First-principles data

Task: estimate the HISS result for Li2SrAsH [Cmcm].
Answer: calculated VBM–CBM gap 2.12 eV

Task: estimate the DFT-r2SCAN result for V2MnPd8 [C2/m].
Answer: N(E) within ~0.4 eV of EF 0.788 states/eV per atom, spin polarization near the Fermi level 32.50 % and maximum site-projected spin moment 4.312 μ_B

Q: What does DFT-r2SCAN give for the (11-20) surface plane of BaSrF2 [R-3m] (6.6 Å thin film)?
A: The work function is 2.09 eV.

Q: What does DFT-PBEsol give for CaYIrZn [C2]?
A: The volume per atom is 22.2 Å³ per atom.

Q: What does DFT-HSE06 give for InSbTe2 [P4/mmm]?
A: The calculated E_LUMO − E_HOMO is 0.000 eV.

Q: What does DFT-HSE06 give for the (100) surface plane of NaBGeO4 [I-4] (9.6 Å thin film)?
A: The average nearest-neighbor distance ⟨dNN⟩ is 1.603 angstrom, the z_max − z_min of the slab's atomic positions is 9.233 angstrom and the closest atom–atom distance is 1.281 angstrom.

Task: estimate the DFT-r2SCAN result for a neutral Al vacancy defect (site 1 of 2) in Sc2Al3N5 [Imm2] (50-atom supercell).
Answer: total magnetic moment per cell 3 μ_B and maximum site-projected spin moment 0.583 μ_B

Q: What does DFT-r2SCAN give for TiTa2WN4 [P3m1]?
A: The N(E) within ~0.4 eV of EF is 0.237 states/eV per atom.

Task: estimate the DFT-PBEsol result for Mg4Cd4S2AsTe5 [P2] (pair arrangement: intermediate).
Answer: defect pairing energy (negative when pairing is favourable) -0.005 eV

Task: estimate the SevenNet-l3i5 (machine-learned potential) result for Nb2AlW12 [I4/m].
Answer: GH 76.56 GPa, Hill Young's modulus EH 210.7 GPa, C11 387.8 GPa, C12 226.7 GPa, C13 235.8 GPa and C33 377.2 GPa

Q: What does WC give for Be17Ta2 [R-3m]?
A: The N(E) within ~0.4 eV of EF is 0.176 states/eV per atom.

Q: What does DFT-r2SCAN give for a neutral vanadium vacancy defect in Zr2V3Al [R-3m] (24-atom supercell)?
A: The mean outward NN displacement Δr around the defect is 0.072 angstrom and the largest host-atom relaxation distance is 0.161 angstrom.

Q: What does mTASK give for a neutral Mg-on-Hf antisite defect (site 1 of 2) in MgHf4S8 [C2/m] (26-atom supercell)?
A: The N(E) within ~0.4 eV of EF is 0.265 states/eV per atom.

Q: What does DFT-HSE06 give for Ga3Al2P4Sb [R3m]?
A: The formation energy from the elements is -0.49 eV atom⁻¹.

Task: estimate the r2SCAN+SOC result for the (110) surface of HfZrRuCo [F-43m] (4.5 Å film).
Answer: N(E) within ~0.2 eV of EF 0.828 states/eV per atom, maximum site-projected spin moment 1.085 μ_B and largest magnitude of the atomic orbital moment μL 0.073 μ_B

Task: estimate the r2SCAN+D3(BJ)-ATM result for LuCuO3 [Pnma].
Answer: formation energy from the elements -2.27 eV atom⁻¹

Q: What does DFT-r2SCAN give for SrPtGa2Si [Fmm2]?
A: The N(E) within ~0.4 eV of EF is 0.383 states/eV per atom.

Task: estimate the AM05 result for SrAg2Al5 [Immm].
Answer: N(E) within ~0.4 eV of EF 0.302 states/eV per atom

Q: What does DFT-PBEsol give for a substitutional Cr impurity at the Y site in B1 YN (sublattice concentration 1/16)?
A: The cell parameter a is 4.814 angstrom, the mean distance between the dopant and its 6 nearest neighbours is 2.316 angstrom and the relative change in volume per atom is -2.590 %.

Q: What does DFT-PBEsol give for Rb2KTa2NbO9 [P3m1]?
A: The compression modulus is 140 GPa.

Task: estimate the HSEsol result for a thin film exposing the (11-20) face of PtAg3 (~8 Å slab cut parallel to the {110} planes of the cubic parent structure).
Answer: work function 4.29 eV

Task: estimate the DFT-PBEsol result for K2MgSnTe4 [I-42m].
Answer: reciprocal of the direction-averaged inverse hole effective mass 0.580 m_e, GH 11.51 GPa, Hill Young's modulus EH 28.83 GPa, C11 32.58 GPa and C12 12.04 GPa

Q: What does DFT-PBEsol give for a substitutional Fe impurity at the Mo site (site 3 of 4) in Hf2Mo2C3Si [P3m1] (25% Fe-doped)?
A: The N(E) within ~0.4 eV of EF is 0.397 states/eV per atom.

Q: What does DFT-PBEsol give for a substitutional Cd impurity at the Ga site in Ca3Mg2Ga [C2/m] (sublattice concentration 1/6)?
A: The N(E) within ~0.4 eV of EF is 0.713 states/eV per atom.

Q: What does PET-OMAD-S (machine-learned potential) give for ScAu2AgGa2 [P-3m1]?
A: The volume per atom is 17.1 Å³ per atom.

Task: estimate the r2SCAN+SOC result for a substitutional Pd impurity at the Rh site (site 1 of 2) in RuRh4Pt7 [P-3m1] (6.25% Pd-doped).
Answer: N(E) within ~0.4 eV of EF 1.416 states/eV per atom

Q: What does DFT-PBEsol give for the (001) surface plane of TaNb2Ge6 [C222] (20.2 Å thin film)?
A: The calculated VBM–CBM gap is 0.00 eV.

Task: estimate the r2SCAN+rVV10 result for Mg substituting for Hg in Cu2HgSnTe4 [I-42m] (1 in 4).
Answer: substitution energy -1.54 eV

Q: What does DFT-r2SCAN give for La4Al2O [I4/mmm]?
A: The cell parameter a is 4.901 angstrom, the c lattice constant is 16.83 angstrom, the crystal density is 5.139 g/cm^3, the average nearest-neighbor distance ⟨dNN⟩ is 2.808 angstrom and the mean interatomic distance between aluminum and its 9 nearest neighbouring atoms is 3.408 angstrom.

Task: estimate the DFT-r2SCAN result for Mg3TiRh4 [R-3m].
Answer: cell parameter a 4.365 angstrom and c lattice constant 21.25 angstrom

Q: What does DFT-PBEsol give for the (10-10) surface plane of Ca2Mg3Ag [P63/mmc] (10.5 Å thin film)?
A: The surface energy is 0.71 J/m^2.

Q: What does r2SCAN+D4+SOC give for the (100) surface plane of BaAlSiF [P4/nmm] (16.8 Å thin film)?
A: The work function is 3.20 eV.